aqueous-phase reaction WO2(OH)-OWO2OH + H2C2O4 breaking the W-O bond (cluster model of WO3), with 3 extra explicit water molecules and 1 M etchant, route where the new group first attaches to the metal by ωB97M-V/SMD//B3LYP-D4 (remark: this method missed its lab check; the change with temperature is unreliable; the metal has fewer neighbors than in many solids, so may react far more easily than its film; the metal may hold too few waters; ωB97M-V's barriers on metals are below measured ones; forms with a further bridge, which can be much lower, were left out) => effective activation Gibbs energy at 80 °C (maximum rise above the lowest preceding minimum, reactants included) 37.2 kJ/mol, per-bond log10 TST rate (rate in s⁻¹) for 1 M etchant at T = 80 °C 7.4
the aqueous cleavage of the Al-N bond of AlCl2(H2O)-NHAl(OH)2(H2O) (a cluster model of AlN) by HCl, 3 further explicit waters, etchant at 1 mol/L, its parts already together, a path on which the metal first binds the new group by ωB97M-V/SMD//B3LYP-D4 (remark: this method missed its lab check; the change with temperature is unreliable; a structure keeps a stray imaginary mode; the metal has fewer neighbors than in many solids, so may react far more easily than its film; the metal may hold too few waters; ωB97M-V's barriers on metals are below measured ones; forms with a further bridge, which can be much lower, were left out) => effective activation Gibbs energy at 80 °C (maximum rise above the lowest preceding minimum, reactants included) 83.0 kJ/mol, per-bond log10 TST rate (rate in s⁻¹) for 1 M preassociated etchant at T = 80 °C 0.6
H2F3⁻-induced splitting of the Si–N bond of the water-solvated silicon nitride cluster Si(OH)3-NHSi(OH)3, plus 3 explicit H2O, etchant conc. 1 M, proceeding associatively by ωB97M-V/SMD//B3LYP-D4 (remark: this method missed its lab check; the change with temperature is unreliable; ωB97M-V's Si-N barriers are far below those from measured etch rates) => effective activation Gibbs energy at 80 °C (maximum rise above the lowest preceding minimum, reactants included) 50.0 kJ/mol, per-bond log10 TST rate (rate in s⁻¹) for 1 M etchant at T = 80 °C 5.5
the aqueous cleavage of the Si-Si bond of Si(OH)3-Si(SiH3)3 (a cluster model of silicon) by water, 3 further explicit waters, in pure water, associative path by ωB97M-V/SMD//B3LYP-D4 (remark: this method missed its lab check; the change with temperature is unreliable) => effective activation Gibbs energy at 80 °C (maximum rise above the lowest preceding minimum, reactants included) 76.1 kJ/mol, base-10 logarithm of the per-bond Eyring rate (s⁻¹) in neat water at 80 °C 1.6, effective activation Gibbs energy at 160 °C (maximum rise above the lowest preceding minimum, reactants included) 89.1 kJ/mol, base-10 logarithm of the per-bond Eyring rate (s⁻¹) in neat water at 160 °C 2.2